Computed values

We ran RPBE//rev-vdW-DF2 on CH3CH(a) → CH3C(a) + H(a) on the Ru(10-15) facet (remark: not checked against measurements) and found that its ΔE_rxn (species adsorbed separately) is -0.31 eV.

We ran RPBE//rev-vdW-DF2 on BOH(a) → OH(a) + B(a) on the Mo(111) facet (remark: not checked against measurements) and found that its ΔE_rxn (species adsorbed separately) is -0.06 eV.